HISS run on an O vacancy near the interface of amorphous Al2O3 on amorphous SiO2, 2.1 Å into the amorphous Al2O3 from interface 2, at a site bonded to 3 Al (remark: one site in one model; a metastable level in HSE06; includes a wider rearrangement of the stack; not converged with the cell's size; a lower structure may be missing; the same calculation in HSE06 missed its lab check) finished: defect level (+2/+1) above E_V of a-Al2O3 = 4.46 eV